Calculated properties

Within DFT-PBE, the (001) surface plane of testibiopalladite (PdSbTe) (13.3 Å thick film) is found to have a work function Φ of 4.56 eV. the AlNb4TiC2(11-20) surface in P-6m2 (7.7 Å thick film) was studied in DFT-PBEsol, where its work function Φ equals 3.53 eV. Within DFT-PBE, a (010) film of TiRe (about 9 Å thick ({110} on the underlying cubic axes), with Al for the outermost Ti) is found to have a work function Φ of 4.59 eV. the ZrSi2-type HfGe2(001) surface (7.5 Å thick film) was studied in DFT-PBE, where its work function Φ equals 4.11 eV. A sheet of W2MoReSe7S was studied in DFT-r2SCAN (remark: doubtful), where its work function Φ equals 3.77 eV. Neutral Vac_{Ga} in a sheet of GaSe (supercell size: 36 atoms) was studied in DFT-PBE, where its work function Φ equals 5.62 eV. The (100) surface of SrPd2P2 in I4/mmm (4.2 Å film) was studied in DFT-r2SCAN, where its work function Φ equals 3.48 eV. Within DFT (LDA), a sheet of Zr3TiTe4P2 is found to have a work function Φ of 5.27 eV.